Computed values

## Sc5GaTe4 in I4/m, No. 87
r2SCAN+rVV10 results
formation energy: -1.21 eV per atom

## rhodium in copper at 400 K
r²SCAN results
free energy of segregation to grain boundaries: -0.132 eV
segregation energy at the deepest site: -0.247 eV
volume added per dissolved atom: 2.98 Å³

## CaO(100) [Fm-3m]/Sr3SiO(001) [Pnma]
r2SCAN+rVV10 results
work of separation: 0.482 J/m²
shortest distance across: 2.54 Å
interface dipole: -0.679 eV

## AlAs/AlAs1−xSbx (x = 0.3125) interface, strained to In0.1875Al0.8125As (001)
HSE06 + SOC results
electron barrier from the first layer into the second: 0.0810 eV
hole barrier from the first layer into the second: -0.480 eV
theoretical first layer's gap: 1.87 eV
theoretical second layer's gap: 1.47 eV

## ZnTe(110) [F-43m] grown on Ho2O3(110) [Ia-3]
r2SCAN+rVV10 with HSE06 band edges results
remark: 4f levels left out
valence offset (film less substrate): 2.37 eV
conduction offset (film less substrate): -1.13 eV

## Li2ZrF6(10-10) [P-31m]/HfO2(110) [Pca21]
r2SCAN+rVV10 results
work of separation: 1.20 J/m²
shortest distance across: 1.86 Å
interface dipole: -0.573 eV

## MgBr2/WTe2 heterobilayer
r2SCAN+rVV10 results
binding energy: 11.9 meV/Å²
spacing: 3.72 Å
interface dipole: -0.114 eV

## Ge/Si1−xGex (x = 0.15625) interface, strained to Ge (001)
HSE06 + SOC results
electron barrier from the first layer into the second: -0.645 eV
hole barrier from the first layer into the second: 0.440 eV
theoretical first layer's gap: 0.716 eV
theoretical second layer's gap: 0.510 eV

## W5Si3(100) [I4/mcm]/SrSe(100) [Fm-3m]
r2SCAN+rVV10 results
shortest distance across: 2.59 Å
interface dipole: 1.23 eV

## AlxGa1−xN (x = 0.1875)/In0.125Al0.8125Ga0.0625N interface, strained to Al0.1875Ga0.8125N (0001)
HSE06 + SOC results
electron barrier from the first layer into the second: 0.345 eV
theoretical first layer's gap: 3.60 eV
theoretical second layer's gap: 4.26 eV

## C2/c Ba2ZnO3(001) on F-43m VFeSb(100)
r2SCAN+rVV10 with HSE06 band edges results
valence offset (film less substrate): -2.46 eV
conduction offset (film less substrate): 0.563 eV

## ScAlN2(010) [Pmc21] [wurtzite (10-10)]/Si(100) [Fd-3m], lattice match 4
r2SCAN+rVV10 results
shortest distance across: 1.79 Å
interface dipole: -2.96 eV